Simulation summary

Bi3O4Br in P4/mmm
functional: DFT-PBEsol
index of refraction at 193 nm: 2.049
optical extinction coefficient at a wavelength of 193 nm: 2.075
long-wavelength index of refraction (isotropic average): 2.620

TiLi2TeO6 in Fm-3m
functional: DFT-PBEsol
index of refraction at 193 nm: 1.665
optical extinction coefficient at a wavelength of 193 nm: 0.646
long-wavelength index of refraction (isotropic average): 2.235
linear birefringence (e-ray index minus o-ray index): 0.000

TiNa2TeO6 in Fm-3m
functional: DFT-PBEsol
index of refraction at 193 nm: 1.552
optical extinction coefficient at a wavelength of 193 nm: 0.584
long-wavelength index of refraction (isotropic average): 2.238
linear birefringence (e-ray index minus o-ray index): 0.000

AlIrHfBa in F-43m
functional: DFT-r2SCAN
remark: doubtful: two programs disagree under PBEsol
index of refraction at 193 nm: 1.648
optical extinction coefficient at a wavelength of 193 nm: 2.540